DFT results

[hybrid DFT (HSE06)] intermetallic ZrVGa in P4/nmm, at the lattice parameters of ZrVSi (remark: without LO-TO splitting): highest Γ-point phonon frequency = 298 cm^-1
[DFT (PBEsol)] NaAlSe2 (sodium aluminum selenide) in R-3m: lowest optical phonon frequency at Γ (imaginary shown as negative) = 116.5 cm^-1, average ε∞ = 6.519, directionally averaged long-wavelength refractive index = 2.553, linear birefringence (e-ray index minus o-ray index) = -0.348
[DFT-LDA] GaAlN2 (gallium aluminum nitride) in Pmn21, -4.5% (001) biaxial strain: calculated band gap = 3.17 eV
[PET-OMat-S (machine-learned potential)] intermetallic Al8CoPtNi2 in C2/m: cell volume per atom = 14.0 Å3/atom